Formula & Symmetry & System & Theory & Quadrupole coupling eQVzz/h of ¹¹B [MHz] & Net spin on the atom (in its Voronoi cell) [electrons] \\
\hline
h-boron nitride & - & Al–C defect pair ($\mathrm{Al_{B}}$–$\mathrm{C_{B}}$), at the measured lattice, charge 0, spin 1/2, about C1 symmetry, nucleus: B with 3 N at 1.42 to 1.48 Å, 2.49 Å from the atom with the most spin & r2SCAN on HSE06 geometries & 3.36 & 0.057 \\
wurtzite AlN & P63mc & B on Al's site next to B on Al's site, charge +1, spin 1/2, about C1 symmetry, nucleus: B with 4 N at 1.60 to 1.66 Å, part of the defect, 1.6 Å from the atom with the most spin & r2SCAN on HSE06 geometries & -0.28 & -0.016 \\